Calculated properties

PBEsol predicts that SrNi2Ge2 [I4/mmm] has a volume of 17.4 Å³/atom.
When unstrained In2O3 (bixbyite, Ia-3) is measured, the optical gap is 3.71 eV. HSEsol gives In2O3 [Ia-3] (at the lattice parameters of Gd2O3) a theoretical band gap of 1.57 eV.
PBEsol gives Cd3Cu3S5Se [Cm] a volume of 21.0 Å³/atom.
PBEsol gives half-Heusler MgCuSb [F-43m] (-0.75% biaxial strain in the (001) plane) a density of states within about 0.2 eV of the Fermi level of 0.142 states/eV per atom, an energy relative to the unstrained cell of 0.950 meV/atom and a mean in-plane stress, positive in tension of -0.981 GPa.
LDA gives ScInO3 [R-3] (-1% equibiaxial strain in (0001)) a theoretical band gap of 2.98 eV.
PBEsol gives TaW3Si8 [I4/mmm] (+1% [001] uniaxial strain) a theoretical band gap of 0.00 eV.
PBE predicts that NbMo [Cmmm] (-1.5% equibiaxial strain in (100)) has a lowest optical phonon at the zone centre (negative if imaginary) of 191.6 cm⁻¹.
PBEsol gives In2GaTe2Se [Immm] (-3% uniaxial strain along [010]) a volume of 25.8 Å³/atom.
PBE gives Tl2InGaSe4 [I-42m] a volume of 28.8 Å³/atom.
PBEsol predicts that Fe3CoPt3Ni5 [Pmmm] has a formation energy of -0.11 eV/atom.
PET-MAD-S 1.6 (machine-learned potential) gives HfAl [P4/mmm] a lowest optical phonon at the zone centre (negative if imaginary) of 246.5 cm⁻¹.
PW91 gives Sr2TiTaO6 [P4/mmm] a theoretical band gap of 0.00 eV.
PBE predicts that Lu4RuCo6Ge6 [Im-3m] has a lattice constant a of 8.040 Å.
PBE predicts that a free-standing 2D crystal of TiSnS4 (in-plane εxx = εyy = -1.2%) has a work function of 6.29 eV.
MACE-MPA-0 (machine-learned potential) gives Nb3Mo3C4 [P4mm] a volume of 12.4 Å³/atom.
LDA predicts that NbMoN2 [P-3m1] (under 15 GPa pressure) has a theoretical band gap of 0.00 eV.
SCAN predicts that Cs2ZrF4Br2 [P4/mmm] (remark: doubtful: it includes the strain energy of another functional's geometry) has a formation energy of -2.72 eV/atom.
LDA predicts that AlGaN2 [Cm] has a volume of 10.7 Å³/atom.
PBEsol gives ordered Ge0.5Si0.5O2 [F-43m] a volume of 18.9 Å³/atom.
GFN1-xTB (tight binding) predicts that NaAg3Cl4 [P-43m] (remark: without LO-TO splitting) has a highest zone-center phonon frequency of 227 cm-1.
PBE gives ordered Mg0.25Zn0.5Hg0.25Se [Pmm2] (+0.5% equibiaxial strain in (001)) a longest distance from Mg to its first shell of neighbours of 2.590 Å and a strain normal to the (001) plane of -0.610 %.
SevenNet-0 (machine-learned potential) predicts that Zn2ScAl3O8 [R-3m] has a lowest optical phonon at the zone centre (negative if imaginary) of 165.4 cm⁻¹.
GW (G₀W₀@PBE) predicts that ScInGa2O6 [P3m1] (+1% biaxial strain in the (0001) plane) has a theoretical smallest direct gap of 3.195 eV.
PET-OMAD-S (machine-learned potential) predicts that ordered Sn0.375Ge0.375Si0.25 [P3m1] has an elastic constant C44 of 22.83 GPa.